| formula | system | theory | remark | mean net Bader charge of La [e] | mean net Bader charge of Hf [e] | mean net Bader charge of O [e] |
|---|---|---|---|---|---|---|
| HfO2:La (Pca2₁, 12.5% cation-site substitution, 3.12% of O sites vacant for charge balance) | epitaxial constraint: polar phase (111), biaxial strain +2%, orientation of lowest energy for this phase, 1 SQS, Hf28La4O62 | r2SCAN+rVV10 | the best-oriented polar phase is strongly distorted | 2.15 | 2.72 | -1.37 |